Computed values

a self-standing TiO2(111) film of 3 cationic layers derived from the bulk brookite structure (indexed on a 9.2 × 5.4 × 5.1 Å cell, bare) was studied in PBEsol on r²SCAN+rVV10 geometries (remark: not checked against measurements; these methods wrongly put other TiO2 phases below rutile), where its energy relative to the bulk rutile (P42/mnm) phase equals 294.7 meV per cation and its energy of the crystal that it was cut from relative to the bulk rutile (P42/mnm) phase equals -41.9 meV per cation.